compound	system	functional	remark	initial-state Ga 1s core-level binding energy shift relative to the Ga average in the defect-free film [eV]	defect-induced initial-state shift in the Ga 1s binding energy of the same atom [eV]
InGaZnO4 with an amorphous structure	Ga atom (bonded to 4 O; 3.75 Å from the defect) at an O vacancy (charge +2; the missing O was bonded to 3 In and 1 Ga; nearest metals In at 2.2 Å, Ga at 2.2 Å, In at 2.4 Å, In at 2.9 Å and Zn at 3.5 Å)	DFT-r2SCAN	not checked against measurements; a learned potential made the glass; without the cell's charged background, about 0.2 eV higher per unit of positive charge; with the core hole its sign may differ	0.10	0.02